RbLi2SbBr6 (space group R-3) by MACE-MPA-0 (machine-learned potential) → formation energy from the elements -1.39 eV per atom
Fe2CoPt3, film, in (010) orientation,, ~11 Å thick ({110} of the parent tetragonal lattice), outermost Fe replaced by Mn by DFT (PBEsol) → computed bandgap 0.00 eV
CaBe2Ge2-type SrPd2Sb2(100) slab, 6.9 Å thin film by DFT (r2SCAN) → E_surf 0.77 J/m²
Ta4CoAl(101) slab (space group P4/mcc), 7.8 Å thin film by HISS → density of states within about 0.2 eV of the Fermi energy 0.614 states/eV per atom